Computed values

| Crystal | Symmetry | System | Functional | Remark | Result | observed |
|---|---|---|---|---|---|---|
| Zn2Cd2SSeTe2 | Pmm2 | - | PBE | - | ΔH_f -0.53 eV per atom | - |
| CdHgS4Zn2 | P1 | P1 order with 54% unlike pairs | Stillinger-Weber (force field) | - | energy per atom referenced to the Cm-ordered phase with 46% unlike pairs -9.435 meV per atom | - |
| B2 RuTi | - | at 1.5 GPa | PBE | - | N(E) within ~0.2 eV of E_F 0.271 states/eV per atom; average electron speed at the Fermi level 6.388 10⁵ m/s; direction-averaged Drude plasma frequency 4.762 eV; direction-averaged ρλ 15.35 10⁻¹⁶ Ω m² | - |
| CdHgSeTe | P3m1 | - | PBEsol | - | ΔH_f -0.30 eV per atom | - |
| Cu3Ni3Sn2 | Pm | - | SCAN | doubtful: it includes the strain energy of another functional's geometry | ΔH_f -0.04 eV per atom | - |
| Bi3Ga2In2Sb | Pm | -2.4% biaxial strain in the (001) plane | PBEsol | - | distance from gallium to the furthest atom in its first coordination sphere 2.990 Å; out-of-plane strain normal to (001) 3.334 % | - |
| O2Ta | P63/mmc | - | vdW-DF-cx | - | N(E) within ~0.2 eV of E_F 0.898 states/eV per atom | - |
| Ge2Te5V2 | P-3m1 | - | MACE-MPA-0 (machine-learned potential) | doubtful: it includes the strain energy of another functional's geometry | ΔH_f -0.13 eV per atom | - |
| AlMn2Nb | Fm-3m | +1% biaxial strain in the (001) plane, other dimensions held | PBE | - | magnetization M 0.50 μB per atom | - |
| I2SSb2Se | P21/m | -2.4% uniaxial strain along [001] | PBE+D3(BJ) | doubtful | hole effective mass (harmonic mean over directions) 1.047 m_e | - |
| Ge2MoSi6W3 | C2/m | - | PBE | - | ΔH_f -0.25 eV per atom | - |
| GeTe | Ibam | - | HSE06 | - | theoretical energy band gap 0.39 eV | GeTe (amorphous): optical gap = 0.7 eV (amorphous) |